Simulation summary

r2SCAN shifted to the HSE06 gap run on triclinic Ag2PdSnF8 in P-1 finished: onset of direct absorption at 1 per μm = 3.03 eV, computed onset above band gap = 0.05 eV, onset of direct absorption at 10 per μm = 3.51 eV, direct absorption at 589 nm = 0.00 per μm, efficiency of an ideal solar cell 0.5 μm thick by direct absorption = 4.1 %
r2SCAN meta-GGA run on hexagonal Pr3WO6Cl3 in P6_3/m finished: electron density of states mass = 8.6 m_e, effective density of conduction states at 300 K = 6.3e+20 per cm³, distance to the next conduction band = 0.00 eV, hole mass = 2.2 m_e, hole density of states mass = 6.5 m_e, effective density of valence states at 300 K = 4.1e+20 per cm³